crystal & symmetry & case & method & remark & result \\
\hline
SnZnSSe & R3m & sheet, 2 layers & HSE06@PBE & doubtful & ionization potential (IP) 5.67 eV \\
rock-salt thulium arsenide(110) slab & - & film 6.1 angstroms in thickness & r2SCAN meta-GGA & - & spin polarization near E$_{F}$ -67.53 %; maximum spin magnetic moment on a single atom 1.799 μ_B \\
Fe$_{8}$Mn$_{3}$Si$_{5}$ & Pm$\bar{3}$m & neutral point defect $\mathrm{V_{Si}}$ (site 3 of 3), 32-atom supercell, elemental reference states & optPBE-vdW & doubtful: it includes the strain energy of another functional's geometry & E$_{f}$ 2.45 eV \\
Ir$_{5}$Ru$_{9}$ & P3m1 & point defect $\mathrm{Co_{Ru}}$ (site 4 of 9), dopant: Co, 11.1% & TASK & doubtful & total spin moment per cell 2.177 μ_B \\
mercuric sulfide(100) slab & Pmn2$_{1}$ & film 9.6 angstroms in thickness & r2SCAN meta-GGA & - & absorptance of the freestanding film at 589 nm 4.494 %; absorptance of the freestanding film at 193 nm 11.51 % \\
LaO$_{8}$Si$_{2}$Ta & I$\bar{4}$ & neutral point defect $\mathrm{Si_{i}}$, 24-atom supercell, elemental reference states & HSE06 hybrid DFT & doubtful: it includes the strain energy of another functional's geometry & E$_{f}$ 3.64 eV \\
Br$_{6}$CsMnSc(11$\bar{2}$0) slab & P312 & film 13.6 angstroms in thickness & optB88-vdW & - & maximum spin magnetic moment on a single atom 4.496 μ_B \\
SrPtAu11 & P-1 & neutral Au vacancy (site 7 of 7), 26-atom cell & vdW-DF3-opt1 & - & DOS near E$_{F}$ (about ±0.4 eV) 0.288 states/eV per atom \\
L21 Pd2SnTm(110) surface & - & 4.7 Å thick layer & GGA-PBEsol & - & average nearest-neighbor distance ⟨d$_{NN}$⟩ 2.727 Å; film thickness (nucleus to nucleus) 2.998 Å; minimum interatomic distance 2.705 Å \\
Al$_{2}$BaGe$_{2}$La(11$\bar{2}$0) slab & P$\bar{3}$m1 & film 4.3 angstroms in thickness & r2SCAN meta-GGA & - & DOS near E$_{F}$ (about ±0.2 eV) 0.725 states/eV per atom \\
Ge$_{5}$Sn & Cmc2$_{1}$ & - & r2SCAN meta-GGA & - & theoretical bandgap 0.00 eV \\
ClSbSe & R$\bar{3}$m & atomically thin sheet, 3-layer-thick film & HSE06+D3 & doubtful & ionization potential (IP) 6.75 eV \\
Au$_{2}$S$_{4}$SnSr & I222 & - & r2SCAN meta-GGA & - & cell length a 6.520 Å; unit cell dimension b 7.677 Å; volumetric mass density 5.853 g/cm³ \\
MnFe3N4 & I-42m & - & r2SCAN meta-GGA & - & cell length a 4.195 Å; unit-cell parameter c 8.443 Å \\
AgPtZr$_{4}$ & P4/mmm & - & r2SCAN meta-GGA & - & cell length a 3.338 Å; unit-cell parameter c 11.14 Å \\
CaGeIr$_{2}$Ti & I$\bar{4}$m2 & - & HSE06 hybrid DFT & doubtful: it includes the strain energy of another functional's geometry & formation energy -0.75 eV atom⁻¹ \\
Ir2Ni3Cu3Al8 & P4mm & - & GGA-PBEsol & - & DOS near E$_{F}$ (about ±0.4 eV) 0.340 states/eV per atom \\
P$_{12}$Ru$_{4}$Y & Im$\bar{3}$ & point defect $\mathrm{S_{P}}$, 1-in-24 replacement & r2SCAN+SOC & - & DOS near E$_{F}$ (about ±0.4 eV) 0.148 states/eV per atom \\
Pb$_{5}$Se$_{3}$SnTe$_{3}$ & Cm & neutral point defect $\mathrm{Sn_{Te}}$ (site 1 of 3), 36-atom supercell, elemental reference states & r2SCAN meta-GGA & - & E$_{f}$ 2.17 eV \\
Al$_{5}$Co$_{4}$V(110) slab & P4/mmm & film 7.9 angstroms in thickness & SCAN+rVV10 & - & vacuum work function 4.85 eV \\
PdSr$_{4}$Zn$_{3}$ & Pmm2 & - & rMS-RPBEl & - & DOS near E$_{F}$ (about ±0.4 eV) 0.682 states/eV per atom \\
Co$_{2}$Pt(100) slab & C2/m & film 11.6 angstroms in thickness & HSE06 hybrid DFT & - & vacuum work function 4.43 eV \\
Mg$_{4}$Sr(110) slab & I4/m & film 20.3 angstroms in thickness & rev-vdW-DF2 & doubtful: it includes the strain energy of another functional's geometry & surface energy γ 0.64 J m-2 \\
Au$_{3}$CuMg$_{4}$ & R$\bar{3}$m & neutral point defect $\mathrm{Mg_{Cu}}$, supercell of 32 atoms & HSE06 hybrid DFT & - & DOS near E$_{F}$ (about ±0.4 eV) 0.256 states/eV per atom \\
CoF$_{3}$Na(110) slab & Cmcm & film 5.7 angstroms in thickness & r2SCAN+rVV10 & doubtful: it includes the strain energy of another functional's geometry & surface energy γ 0.74 J m-2 \\
Cd$_{2}$Hg$_{2}$Se$_{3}$Te & P1 & point defect $\mathrm{Bi_{Hg}}$ (next to 2 Se and 2 Te), 1-in-8 replacement & PET-OMat-S (machine-learned potential) & - & substitutional energy 0.42 eV \\
Al$_{2}$CuNi$_{3}$(110) slab & P4/mmm & film 8.2 angstroms in thickness & r2SCAN meta-GGA & - & average nearest-neighbor distance ⟨d$_{NN}$⟩ 2.403 Å; film thickness (nucleus to nucleus) 6.379 Å; minimum interatomic distance 2.340 Å \\
BrCsHgI$_{2}$(001) slab & P2$_{1}$/m & film 8.2 angstroms in thickness & GGA-PBEsol & - & ionization potential (IP) 5.82 eV \\
Al$_{6}$CuNiPt$_{2}$(010) slab & Cm & film 4.1 angstroms in thickness & SevenNet-0 (machine-learned potential) & - & surface energy γ 1.16 J m-2 \\
Co$_{2}$La$_{9}$Sn$_{3}$ & P$\bar{3}$m1 & neutral point defect $\mathrm{V_{Sn}}$ (site 1 of 2), supercell of 28 atoms & HSE06 hybrid DFT & - & DOS near E$_{F}$ (about ±0.4 eV) 0.825 states/eV per atom \\
Cu$_{2}$RuY$_{8}$ & C2/m & - & MACE-MPA-0 (machine-learned potential) & - & Voigt–Reuss–Hill shear modulus 19.64 GPa; Young's modulus E in the Hill approximation 53.39 GPa; ν$_{H}$ 0.359; v$_{L}$ (polycrystal) 4.041 km s⁻¹; aggregate shear-wave velocity V$_{S}$ 1.895 km s⁻¹; Debye temperature Θ$_{D}$ from the average sound velocity 214.6 K \\
Br$_{6}$KRbRe & F$\bar{4}$3m & - & r2SCAN+SOC & not the ground state & net magnetization 0.33 μB per atom \\